Computed values

We ran r2SCAN on BaCu2Sn2 in P4/nmm and found that its share of the equilibrium shape on {001} is 0.2 %.